## MgZrPtAg [F-43m]
GGA-PBEsol results
elastic constant C44: 53.01 GPa
Poisson's ratio (Voigt–Reuss–Hill average): 0.370
polycrystalline longitudinal sound velocity: 4.323 km s⁻¹
isotropic aggregate VS: 1.960 km s⁻¹
θD from the mean sound velocity: 252.9 K

## Li6AsSb [P-6m2]
SevenNet-0 (machine-learned potential) results
elastic constant C44: 12.27 GPa
Poisson's ratio (Voigt–Reuss–Hill average): 0.284
polycrystalline longitudinal sound velocity: 4.354 km s⁻¹
isotropic aggregate VS: 2.392 km s⁻¹
θD from the mean sound velocity: 301.8 K

## ordered Cs0.5Li0.5I [P4/nmm]
GGA-PBEsol results
elastic constant C44: 2.75 GPa

## Au2CuZn4 [R-3m]
PET-OMat-S (machine-learned potential) results
elastic constant C44: 10.72 GPa
Poisson's ratio (Voigt–Reuss–Hill average): 0.450
polycrystalline longitudinal sound velocity: 3.236 km s⁻¹
isotropic aggregate VS: 0.977 km s⁻¹
θD from the mean sound velocity: 130.4 K